Ti₂AlN [P6₃/mmc], Mo in dilute solid solution
functional: r2SCAN meta-GGA
remark: it replaces Al
solution energy at the solubility limit: 0.51 eV
volume change: -0.3 Å³ per solute atom

δ-vanadium nitride, dilute Sr_V
functional: r2SCAN meta-GGA
solution energy at the solubility limit: 4.14 eV
volume change: 14.1 Å³ per solute atom

titanium monosulfide [P6̄m2], Al in dilute solid solution
functional: r2SCAN meta-GGA
remark: it replaces Ti
solution energy at the solubility limit: 1.72 eV
volume change: 1.4 Å³ per solute atom

Mn₃Al₉Si [P6₃/mmc], Rh in dilute solid solution
functional: r2SCAN meta-GGA
remark: it replaces Mn
solution energy at the solubility limit: 0.42 eV
volume change: 2.8 Å³ per solute atom